## Al₂AsSb (P-4m2), +2% biaxial strain in the (001) plane
DFT (PBEsol) results
lattice constant a: 4.267 Å
lattice constant c: 5.799 Å
density: 3.942 g/cm³
mean distance to the nearest neighbour: 2.550 Å
shortest distance from Al to its first shell of neighbours: 2.519 Å
longest distance from Al to its first shell of neighbours: 2.643 Å

## CdHgS2 (P3m1)
DFT (PBEsol) results
lattice constant a: 4.149 Å
lattice constant c: 6.745 Å
density: 6.228 g/cm³
mean distance to the nearest neighbour: 2.533 Å
shortest distance from S to its first shell of neighbours: 2.527 Å
longest distance from S to its first shell of neighbours: 2.551 Å

## CuAu-ordered GaAlN2 (P-4m2)
DFT (PBEsol) results
lattice constant a: 3.142 Å
lattice constant c: 4.424 Å
density: 4.741 g/cm³
mean distance to the nearest neighbour: 1.908 Å

## hcp hafnium
DFT (PBEsol) results
lattice constant a: 3.160 Å
lattice constant c: 5.001 Å
density: 13.71 g/cm³
mean distance to the nearest neighbour: 3.095 Å
shortest distance from Hf to another atom: 3.095 Å
expt.: a = 3.2, c = 5.07 Å (hcp, 298 K), density = 13.31 g/cm³ (α, hexagonal, 293 K)

## YGaN2 (I-42d)
DFT (PBEsol) results
lattice constant a: 5.457 Å
lattice constant c: 6.983 Å
density: 5.962 g/cm³
mean distance to the nearest neighbour: 2.044 Å

## Ti2Ag (I4/mmm)
DFT (PBEsol) results
lattice constant a: 2.900 Å
lattice constant c: 11.85 Å
density: 6.789 g/cm³
mean distance to the nearest neighbour: 2.808 Å
shortest distance from Ti to its first shell of neighbours: 2.769 Å
longest distance from Ti to its first shell of neighbours: 2.900 Å
expt.: a = 2.96, c = 11.85 Å (MoSi2 type (C11b), converted to the accepted unit cell)

## B3 beryllium selenide
DFT (PBEsol) results
lattice constant a: 5.141 Å
density: 4.302 g/cm³
mean distance to the nearest neighbour: 2.226 Å
mean distance from Se to its 4 nearest neighbours: 2.226 Å
expt.: a = 5.14 Å (cF8), density = 4.315 g/cm³ (sphalerite)

## half-Heusler ScAuSn, at 1.5 GPa
DFT (PBEsol) results
lattice constant a: 6.390 Å
density: 9.181 g/cm³
mean distance to the nearest neighbour: 2.767 Å
shortest distance from Au to its first shell of neighbours: 2.767 Å
longest distance from Au to its first shell of neighbours: 2.767 Å
change in volume: -1.399 %
expt.: ScAuSn (MgAgAs type, F-43m) at ambient pressure: a = 6.422 Å (X-ray powder diffraction)